CSi7 [I-42m]
functional: DFT (r2SCAN)
Hill shear modulus: 85.09 GPa
VRH-averaged elastic modulus E: 205.5 GPa
elastic stiffness constant C11: 201.9 GPa
elastic stiffness constant C12: 74.11 GPa
elastic stiffness constant C13: 75.25 GPa

orthorhombic WMo2VS8 [Imm2, No. 44]
functional: r2SCAN+D3(BJ)
volume per atom: 17.7 A^3/atom

rhombohedral CaHgCl3 [R3c, No. 161]
functional: DFT (PBEsol)
volumetric mass density: 4.169 g/cc
average nearest-neighbor distance: 2.761 Å
lattice parameter along the a axis: 7.052 Å
lattice parameter c: 19.25 Å
Cl-site bond distance averaged over the first neighbor shell: 2.737 Å

cubic Al2Ru [Fm-3m, No. 225]
functional: rSCAN
formation energy: -0.37 eV atom⁻¹